DFT (LDA) predicts that monoclinic GeSiO₄ [Pc] (ε_biax = +3% in the (001) plane) has a longest distance from Si to its first shell of neighbours of 1.625 Å and a strain normal to the (001) plane of -0.524 %.